Computed values

r2SCAN run on Ge3Si (R3m), -3% biaxial strain in the (10-10) plane finished: average volume per atom = 21 Å³ per atom
revPBE run on SnGeSe2 (Cm) finished: formation enthalpy = -0.3 eV/atom
r2SCAN run on Na2Li3F5 (sodium lithium fluoride) (I4/mmm), -3% biaxial strain in the (001) plane finished: calculated lowest direct band-gap energy E_dir = 8.287 eV
PBE run on ZnIn2PbO6 (zinc indium lead oxide) (P-6m2), on the lattice of ZnIn2SnO6 finished: mean nearest-neighbor separation = 2.082 angstrom, mean Pb-site bond distance (CN = 5) = 2.079 angstrom
PBEsol run on β-gallium nitride, -1.2% biaxial strain in the (001) plane finished: static εr = 10; vs measured: unstrained GaN (zincblende, F-43m): static permittivity = 9.3
HSE06@PBE run on GeSnS2 (Pma2) finished: calculated lowest direct band-gap energy E_dir = 1.162 eV
GFN1-xTB (tight binding) run on Si5Ge3 (P-43m), -1% biaxial strain in the (110) plane finished: calculated lowest direct band-gap energy E_dir = 0.153 eV
SevenNet-0 (machine-learned potential) run on HfNbO4 (P-4m2), at 20 GPa finished: average volume per atom = 10 Å³ per atom
LDA run on InGa2AlO6 (indium gallium aluminum oxide) (Cm) finished: electron band mass = 0.22 m_0
PBEsol run on CaCd2AsBi (P3m1), on the lattice of CaMg2AsBi finished: mean nearest-neighbor separation = 2.844 angstrom, average distance from the Cd site to the atoms in its nearest-neighbour shell = 2.940 angstrom
PBE run on MgCdZn2O4 (magnesium cadmium zinc oxide) (P3m1), P3m1 order with 30% unlike pairs finished: formation enthalpy = -1.6 eV/atom
optB88-vdW run on YSiGeNbO8 (I-4m2) finished: electron band mass = 2.44 m_0
MACE-MPA-0 (machine-learned potential) run on AlIn2Ga3As6 (aluminum indium gallium arsenide) (Cm), +3.6% shear strain between [001] and [010] finished: strain energy per atom = 3.203 meV/atom, tangential stress = 1.112 GPa
PBE run on CuAu-ordered Ga2PAs, -1.6% biaxial strain in the (001) plane finished: electron band mass = 0.06 m_0
PBEsol run on Mg2BVO6 (R3), -1.5% uniaxial strain along [11-20] finished: electron band mass = 2.95 m_0
r2SCAN+D3(BJ) run on rock-salt bismuth monoselenide (remark: doubtful: it includes the strain energy of another functional's geometry) finished: formation enthalpy = -0.2 eV/atom; vs measured: BiSe (P-3m1): formation enthalpy = -46.1 kJ/mol (298.15 K)
PBEsol run on CsCl-type AlRh (remark: doubtful) finished: mean carrier speed at the Fermi energy = 5.151 10⁵ m/s
PET-OMat-S (machine-learned potential) run on PtGeSTe (R3m) finished: average volume per atom = 21 Å³ per atom
PBEsol run on FePt2Pd (P4/mmm), on the lattice of FePt2Co finished: calculated band gap = 0.0 eV
PBEsol run on ZrS2, sheet, +1.5% biaxial strain in its plane finished: frequency of the lowest Γ-point optical mode (negative values denote imaginary frequencies) = 154.5 cm⁻¹
PBE+D3(BJ) run on In3GaTeSe3 (P3m1), +2% uniaxial strain along [11-20] finished: cell parameter a = 4.050 angstrom, cell parameter along the c axis = 16.44 angstrom, D_calc = 5.469 g/cm3, mean nearest-neighbor separation = 2.653 angstrom, shortest In–neighbor distance in the first coordination shell = 2.620 angstrom, longest In bond length in the first coordination shell = 2.793 angstrom
r2SCAN run on GaAl3N4 (gallium aluminum nitride) (Pm), +3.6% shear strain between [100] and [010] finished: directionally averaged hole effective mass (harmonic mean) = 0.759 m_0, strain energy per atom = 4.922 meV/atom, tangential stress = 4.103 GPa
PBE run on YGaAlN3 (yttrium gallium aluminum nitride) (Cm), +3% uniaxial strain along [100] finished: average volume per atom = 13 Å³ per atom
AM05 run on wurtzite AlSb (P63mc), -1.5% biaxial strain in the (0001) plane finished: calculated lowest direct band-gap energy E_dir = 1.210 eV; vs measured: unstrained AlSb (F-43m): smallest direct gap = 2.32 eV